Calculated properties

1. trigonal BaMg<sub>2</sub>Sb<sub>2</sub>(0001)/tetragonal AlInAs<sub>2</sub>(100) [zincblende (110)]: r2SCAN+rVV10 work of separation 0.757 J m⁻², shortest interatomic distance across the interface 2.56 Å, interfacial dipole energy -0.906 eV